compound  space group  case  functional  remark  result
product complex of the gas-phase protolysis Ta((CH3)3CN)(N(CH3)2)3 + HCl → Ta((CH3)3CN)(N(CH3)2)2Cl + HN(CH3)2  -  singlet  r²SCAN-D4//ωB97X-D3(BJ)  not checked against measurements  enthalpy at 298 K relative to the separated reactants -154.3 kJ/mol
β-Si3N4  P63/m  interstitial C, net spin 0 μB at charge +4 and 1 μB at charge +3  DFT-r2SCAN  a lower electronic state was found; an unsure charge correction; one charge would lose its carrier to a band; such values missed their lab check  emission width at 0 K (electron capture at charge +4) 0.62 eV
amorphous oxide with a metal composition of In:Ga:Zn = 3:1:1  -  O atom (neighbours In at 2.04 Å (which has 5 O), In at 2.08 Å (5 O), In at 2.11 Å (5 O); 2.85 Å from the defect) at an O vacancy holding one H (charge -1; as H on metal; the missing O was bonded to 2 In and 1 Zn; nearest metals In at 1.6 Å, In at 2.1 Å, In at 2.2 Å, Zn at 2.6 Å and Zn at 3.1 Å)  LAK on r²SCAN geometries  such values missed their lab check; a learned potential made the glass; it may ionize in a larger cell; metals trap two of the electrons, and in HSE06 such forms are almost never as stable as charge +1  quadrupole coupling C_Q of ¹⁷O 4.50 MHz; field-gradient asymmetry η 0.61
cyclic CH2CH2CH2CH2CHCH adsorbed on the Ir(111) surface  -  -  rev-vdW-DF2  this method missed its lab check on binding energies  harmonic free energy of adsorption at 10 Pa (200 °C) -0.08 eV; harmonic free energy of adsorption at 10 Pa (300 °C) 0.20 eV; harmonic free energy of adsorption at 10 Pa (400 °C) 0.48 eV